PBEsol on r2SCAN+rVV10 geometries gives the short-circuited Ru(0001)/Pca2_1-HfO2(001)/Ru(0001) heterostructure (thickness 8 cation layers, hcp-Ru strained to the film's in-plane lattice, single domain, abrupt interfaces, cubic fluorite as the polarization reference) (remark: the same calculation in HSE06 missed its lab check; the electrode is strained by up to 6.4%) an electron barrier height for polarization directed away from the interface of 2.18 eV, a conduction-band offset from the electrode Fermi level (P toward the interface) of 2.37 eV, a depth of the valence-band maximum below the electrode Fermi level (P away from the interface) of 2.23 eV and a hole SBH at the interface on the head side of the polarization vector of 2.04 eV.

PBEsol with a finer k-mesh on r2SCAN+rVV10 geometries gives a short-circuited V(001)/PbTiO3(001)/V(001) capacitor with a tetragonal P4mm film (16 cation planes thick, ending in TiO2 below and PbO above, bcc V strained to fit the film, abrupt single-domain model, polarized toward the top interface) (remark: the same calculation in HSE06 missed its lab check; the electrode is strained by up to 7.9%; carriers spilled into the film in r2SCAN+rVV10, so barriers and fields reflect a pinned band edge, not the interface) an electron barrier height for polarization directed away from the interface of 0.00 eV, a conduction-band offset from the electrode Fermi level (P toward the interface) of 0.08 eV, a depth of the valence-band maximum below the electrode Fermi level (P away from the interface) of 1.72 eV and a hole SBH at the interface on the head side of the polarization vector of 1.64 eV.

TASK on r2SCAN+rVV10 geometries predicts that a short-circuited Mo(110)/wurtzite Al0.67Sc0.33N(0001)/Mo(110) capacitor (8-cation-layer monodomain film, minority cations ordered in zigzag chains, sharp interfaces, bcc Mo electrodes strained to the film lattice) (remark: the same calculation in HSE06 missed its lab check) has an electron barrier height for polarization directed away from the interface of 1.39 eV, a conduction-band offset from the electrode Fermi level (P toward the interface) of 1.78 eV, a depth of the valence-band maximum below the electrode Fermi level (P away from the interface) of 2.60 eV and a hole SBH at the interface on the head side of the polarization vector of 2.20 eV.

PBEsol with a finer k-mesh on r2SCAN+rVV10 geometries predicts that a short-circuited MoN(0001)/AlN(0001)/MoN(0001) capacitor with a wurtzite film and N-terminated electrodes (single-domain film of 8 cation layers, abrupt interfaces, NiAs-type MoN coherently strained to the film) (remark: the same calculation in HSE06 missed its lab check; an electrode reconstructed) has an electron barrier height for polarization directed away from the interface of 2.63 eV, a conduction-band offset from the electrode Fermi level (P toward the interface) of 3.34 eV, a depth of the valence-band maximum below the electrode Fermi level (P away from the interface) of 1.61 eV and a hole SBH at the interface on the head side of the polarization vector of 0.90 eV.

r2SCAN+rVV10 predicts that a short-circuited CoSi2(111)/ZnO(0001)/CoSi2(111) capacitor with a wurtzite film and Si-terminated electrodes (single-domain ferroelectric 8 cation planes thick, misfit taken up by straining fluorite-type CoSi2, abrupt interfaces) (remark: the same calculation in HSE06 missed its lab check; an electrode reconstructed; carriers spilled into the film in r2SCAN+rVV10, so barriers and fields reflect a pinned band edge, not the interface) has an electron barrier height for polarization directed away from the interface of -1.10 eV, a conduction-band offset from the electrode Fermi level (P toward the interface) of -0.19 eV, a depth of the valence-band maximum below the electrode Fermi level (P away from the interface) of 2.28 eV and a hole SBH at the interface on the head side of the polarization vector of 1.37 eV.

HSE06 band edges on the r2SCAN+rVV10 line-up predicts that the short-circuited W(110)/Pca2_1-Hf0.5Zr0.5O2(001)/W(110) heterostructure (8 cation planes thick, ordered alloy, bcc W strained to fit the film, abrupt single-domain model, polarization counted from cubic fluorite, with 1/2 O removed and 1/2 F added for each outermost cation at its top interface, polarized toward the top interface) (remark: this method missed its lab check) has an electron barrier height for polarization directed away from the interface of 2.07 eV, a conduction-band offset from the electrode Fermi level (P toward the interface) of 2.19 eV, a depth of the valence-band maximum below the electrode Fermi level (P away from the interface) of 3.70 eV and a hole SBH at the interface on the head side of the polarization vector of 3.58 eV.

PBEsol on r2SCAN+rVV10 geometries gives a shorted capacitor of wurtzite Al0.67Sc0.33N (0001) between Pt(111) electrodes (8 cation planes thick, ordered alloy with zigzag chains of the rarer cation, fcc Pt strained to fit the film, abrupt single-domain model, with 1/3 N added for each outermost cation at its top interface, polarized toward the top interface) (remark: the same calculation in HSE06 missed its lab check) an electron barrier height for polarization directed away from the interface of 1.50 eV, a conduction-band offset from the electrode Fermi level (P toward the interface) of 1.85 eV, a depth of the valence-band maximum below the electrode Fermi level (P away from the interface) of 1.32 eV and a hole SBH at the interface on the head side of the polarization vector of 0.97 eV.

PBEsol with a finer k-mesh on r2SCAN+rVV10 geometries predicts that a shorted capacitor of monoclinic (P21/c) Hf0.5Zr0.5O2 (001) between Si-ended CoSi2(001) electrodes (8 cation planes thick, ordered alloy, clamped to the polar phase's lattice, twofold axis a along the polar phase's long axis, fluorite-type CoSi2 strained to fit the film, abrupt single-domain model) (remark: the same calculation in HSE06 missed its lab check; the electrode is strained by up to 5.1%) has a (φn,top + φn,bottom)/2 of 0.57 eV and a hole barrier height averaged over both interfaces of 3.23 eV.